| compound | space group | system | functional | remark | result |
|---|---|---|---|---|---|
| alpha-quartz silica | - | substitutional Al on the Si site complexed with substitutional Ga on the Si site, charge -1, spin 1/2, about C1 symmetry, nucleus: O with 1 Al at 1.82 Å and 1 Ga at 1.90 Å, with the most spin | HSE06 hybrid DFT | - | isotropic part of the ¹⁷O hyperfine tensor -47.6 MHz; uniaxial hyperfine constant b of the oxygen-17 nucleus (A∥ = a + 2b) -134 MHz; ¹⁷O CQ -15.2 MHz; EFG asymmetry parameter η 0.38; ∫(ρ↑ − ρ↓) dV over the atom's Voronoi cell 0.921 electrons; spin-up minus spin-down s occupation in the atom's PAW sphere 0.013 electrons |
| a single Ni adatom on Ir(111) under 3% of biaxial tension | - | - | r2SCAN+rVV10 | - | shortest distance to an Ir atom at the transition state of the lowest-barrier hop 2.34 angstrom; height h at the TS of the most favorable hop, above the top atom of the clean surface 1.77 angstrom; q_Bader at the saddle point of the easiest hop 0.34 e; absolute Hirshfeld spin moment of the adatom at the saddle point of the easiest hop 1.05 μ_B |
| shorted FeCAP made of (001)-oriented Pca21 Hf₀.₅Zr₀.₅O₂ and (111)-oriented, titanium-terminated TiN electrodes | - | 8 cation planes thick, ordered alloy, rock-salt TiN strained to fit the film, abrupt single-domain model, polarization counted from cubic fluorite, with 1/2 F added for each outermost cation at its top interface | r2SCAN+rVV10 | not checked against measurements; sensitive to spin | polarisation-induced change in mean electron barrier Δφn (both interfaces, up state minus down state) 0.34 eV |
| In ad-cluster of 5 atoms on Ag(111) | - | no chemical reaction with the support | GGA-PBEsol | the same calculation in r2SCAN+rVV10 missed its lab check; a larger cell may hold a lower, longer shape | total energy difference, heaped or upright configuration minus flat-lying configuration 0.56 eV |
| Cl diffusing along the Σ11 (113)[11̄0] STGB of fcc Rh | - | - | GGA-PBEsol | the same calculation in r2SCAN missed its lab check | activation energy Q for diffusion parallel to [11̄0], incl. any defect formation 2.41 eV; activation energy Q for diffusion parallel to [332̄], incl. any defect formation 3.21 eV; minimum activation energy over directions, referenced to bulk diffusion -0.77 eV; segregation-corrected activation energy difference, Qgb + E_seg − Q_bulk (easiest direction) -1.55 eV |
| hydroxylated m-HfO₂(1̄11) slab with 2.3 singly coordinated and 2.3 bridge-bonded OH groups per nm² of surface | - | Si atom (bonded to 2 Cl, and to O of the surface) of intact adsorbed SiCl2, θ = 0.76 nm⁻² | r2SCAN ΔSCF on r2SCAN+rVV10 geometries | its lab check passed, but had no case like this; at best metastable, as a reacted form is lower | Si 2p3/2 core-level binding energy (CLBE, from the surface's pre-adsorption vacuum level, aligned to one measured peak) 106.68 eV |
| wurtzite zinc oxide | No. 186 | substitutional N on the O site, charge-neutral, 1 unpaired spin | r2SCAN meta-GGA | - | on-site spring constant k_min of nitrogen in the most compliant direction 12.0 eV/Å²; middle eigenvalue of the on-site force-constant matrix of N 12.6 eV/Å²; maximum principal value of the onsite force-constant tensor Φii of the nitrogen atom 13.2 eV/Å² |
| hexagonal tungsten carbide | No. 187 | substitutional K on the W site, rich limits from the elemental reference phases or the onset of spontaneous vacancy formation, neglecting secondary compound phases | RPBE on r2SCAN geometries | not checked against measurements; may not be converged with the cell's size | solution energy of K under W-rich conditions, relative to bulk K 11.05 eV; solution energy of K under C-rich conditions, relative to bulk K 10.65 eV |
| amorphous In-Ga oxide (In:Ga = 1:1) | - | O atom (bonded to 3 In; 2.67 Å from the defect) at interstitial H (charge -1; as a hydroxyl; nearest metals Ga at 2.6 Å, In at 2.6 Å, In at 2.6 Å, Ga at 3.1 Å and In at 3.2 Å) | HSE06 on r2SCAN geometries | such values missed their lab check; a learned potential made the glass; it may ionize in a larger cell; metals trap two of the electrons, and in HSE06 such forms are almost never as stable as charge +1; includes a lasting rearrangement of the glass | ¹⁷O QCC (C_Q) 5.64 MHz |
| OH* → H* + O* on NiSi(111) (Ni/Si-terminated) with 13.0 O/nm² preadsorbed | - | periodic surface cell of 1.16 square nanometres | harmonic transition-state theory on rev-vdW-DF2 | this method missed its lab check on clean surfaces' barriers; the surface itself rearranges; the layer rearranges into a lower form than its reference; an adsorbed state may be short-lived; the layer has a lower arrangement that the search missed; may include a further rebuilding of the surface; may be too fast, as any rise to the separated fragments isn't counted | log10 of the reverse reaction rate per site in s⁻¹ at unit coverages and 300 °C 4.3 |
| 4H-SiC(0001) with one H on each top Si atom, after adsorbing 6.1 HCl per nm² | - | in-plane supercell area: 0.98 nm2 | rev-vdW-DF2//r2SCAN+rVV10 | a rebuilt layer, which a real surface needn't reach; on the hexagonally stacked one of this polytype's two terraces; r2SCAN+rVV10 missed its lab check on level shifts | change in the vacuum level from the unmodified surface, with potentials aligned deep in the slab 0.48 eV |
| reaction SiH3N(CH3)2* → N(CH3)2* + SiH3* on Si-terminated IrSi(011) (axes b < a < c) precovered with 19.1 Ir per nm² | - | periodic surface cell of 1.57 square nanometres | rev-vdW-DF2 | this method missed its lab check on clean surfaces' barriers; only an estimate, as no saddle converged; a reactant or product has no intact minimum; further bonds break past the saddle | ETS − E(gas-phase reactant) -1.53 eV |
| bare CoSi2(111), ending in a Si-Co-Si trilayer | - | O atom (bonded to C; one of 7 alike) of intact adsorbed Co2(CO)8, coverage 0.91 per nm² | r2SCAN ΔSCF on r2SCAN+rVV10 geometries | its lab check passed, but had no case like this; at best metastable, as a reacted form is lower; a charge-transfer final state, so the main line may lie higher | binding energy of the O 1s photoemission line (zero at the Fermi level, calibrated using one measured line) 533.16 eV |
| wurtzite GaN | P63mc | Nb on Ga's site, charge +1, spin 1/2, about C1 symmetry, nucleus: N with 3 Ga at 1.97 to 1.98 Å and 1 Nb at 2.05 Å, 2.05 Å from the atom with the most spin | PBEsol on HSE06 geometries | - | ¹⁴N isotropic hyperfine coupling constant -3.08 MHz; ¹⁴N anisotropic hyperfine constant b (A∥ = a + 2b) 1.57 MHz; ¹⁴N quadrupole coupling constant e²qQ/h -1.04 MHz; ∫(ρ↑ − ρ↓) dV over the atom's Voronoi cell 0.045 electrons |
| silicon (001)-2x1 passivated with chlorine except at the sites involved | - | reaction B(CH3)3(g) → B(CH3)2* + CH3* (dissociative adsorption) at the two atoms of one dimer (bare Si and bare Si), computational cell spanning 2.36 nm^2 | RPBE//r2SCAN+rVV10 | r2SCAN+rVV10 missed its lab check on barriers | activation energy from the adsorbed state 0.47 eV; energy of the transition state with respect to the infinitely separated reactants 0.84 eV; ΔE‡_rev 1.89 eV; overall reaction barrier, taken as the largest uphill energy difference from any earlier to any later state 0.84 eV |
| gas-phase ligand exchange between WBr₅ and AlI₃ to form WBr₄I and AlBrI₂ | - | - | PBE0-D3(BJ)//ωB97X-D3(BJ) | not checked against measurements; strong spin-orbit coupling is left out | heat of reaction ΔH at 298 K -8.2 kJ mol⁻¹ |
| beta-Si3N4 | P63/m | C on Si's site next to C on Si's site, net spin 1 μB at charge -1 and 0 μB at charge -2, in a metastable form at charge -1 | HSE06 hybrid DFT | one charge is never the lowest (negative U); such values missed their lab check | PL band width W(0 K) for electron capture by the -1 state 0.67 eV |
| a free-standing (001) film of 6 cation layers cut from antipolar orthorhombic (Pbca) Hf0.5Zr0.5O2 | - | indexed on a 10.0 × 5.2 × 5.1 Å cell, Hf and Zr in alternate planes, with 5 H2O taken up on each face per 53 Å² cell | r2SCAN on r2SCAN+rVV10 geometries | the same calculation in r2SCAN+rVV10 missed its lab check; the bare film is only metastable | adsorption energy per H₂O relative to the bare film (negative if favorable) -1.492 eV |
| Al8SbAs7 | F-43m | S on As's site, an ordered alloy, on the 24g site with 4 Al neighbours at a mean 2.47 Å | HSE06 + a hydrogenic model with r2SCAN's band mass | this method missed its lab check | (0/+1) defect level above the top of the valence band 1.63 eV; (0/+1) defect level below the bottom of the conduction band 0.03 eV |
| single quintuple layer of AlInS₃ in the α-In₂Se₃ type with S-Al-S-In-S atomic sheets from the bottom | - | E(AbCaB) − E(polar, fourfold metal below), AbCaB with sixfold metals and centred middle anion in the polar cell | GGA-PBEsol | not checked against measurements | total energy referenced to the polar state 168.83 meV per 5-atom cell |
| bulk GaN (P63mc) in which tin occupies 2.78% of the nitrogen positions (impurity density 1.2×10²¹ cm⁻³) | - | periodic dopants in charge state q = 0, undoped lattice parameters from r2SCAN, w/o SOC | HSE06 on r2SCAN geometries | not checked against measurements; one dopant per cell can't show mixed charge states | free carriers per dopant in the host bands 0.00 |
| gas-phase dissociation BMe2(CH2Ph) → BMe2 + CH2Ph | - | - | ωB97M-V//ωB97X-D3(BJ) | not checked against measurements | BDE at 0 K 3.97 eV |
| wurtzite AlN | P63mc | Ca on Al's site next to a vacancy of N, charge 0 | r2SCAN meta-GGA | such values missed their lab check, which had only other elements | initial-state Al 2p core-level binding energy shift relative to the pristine crystal, averaged over 2 atoms at 2.4 Å from the defect center (lower value of 2 inequivalent site types at that distance) 0.55 eV; initial-state ΔEB(Al 2p) w.r.t. perfect crystal (one atom at r = 2.4 Å from defect center, higher-valued of 2 site types at this r) 0.60 eV; mean initial-state Al 2p binding energy shift of 2 atoms at 3.3 Å from the defect centre, relative to the pristine crystal -0.18 eV |
| clean Si₀.₅Ge₀.₅(100)-p(2×2) with buckled dimers | - | Cl atom (in ClH2Si; bonded to Si) of reacted SiH2Cl2 (split into ClH2Si (on Ge) and Cl (on Si)), θ = 0.82 nm⁻² | r2SCAN+rVV10 | one random arrangement of the alloy; other products may be lower | bond distance R(Cl–Si) 2.08 angstrom; vertical position with respect to the top non-H surface atom prior to adsorption 1.5 angstrom |